Computed values

When the reaction Ru(PhEt)(Et-chd) → Ru(PhEt)* + Et-chd (Ru(PhEt)(Et-chd) = (1-ethyl-1,4-cyclohexadiene)(ethylbenzene)ruthenium) at a full inhibitor layer of butylphosphonic acid (bound by BuPO3H2 + OH* → PC4H10O3* + H2O; 3.4 per nm²) on a-SiO$_2$ (4.1 OH/nm²) (1.45 nm² surface unit cell) is calculated with rev-vdW-DF2//r2SCAN+rVV10 (remark: not checked against measurements; from a constrained structure, not a true saddle; one patch of a glass that a learned potential made; the constraint may raise the top; the slab has a lower form; the true top may be higher), the transition-state energy (relative to the separated reactants) is 3.88 eV, the activation barrier (from the adsorbed state) is 4.75 eV and the shift of the transition-state energy by the inhibitor (inhibited less uninhibited surface, each at its best site) is 3.47 eV.